Simulation summary

| crystal | space group | method | remark | ΔH_mix relative to CsFe2P2 (I4/mmm) and CsFe2Sb2 (I4/mmm) [meV atom⁻¹] |
|---|---|---|---|---|
| orthorhombic Cs1 Fe2 P1 Sb1 | Cmcm | HISS | doubtful: it includes the strain energy of another functional's geometry | -101.9 |
| orthorhombic ordered CsFe2Sb0.5P1.5 | Amm2 | PBEsol | doubtful: the cell and its end members may not have kept one structure | 34.13 |